DFT results

AuSnSb (space group P3m1) was studied in SevenNet-l3i5 (machine-learned potential), where its enthalpy of formation equals -0.1 eV per atom.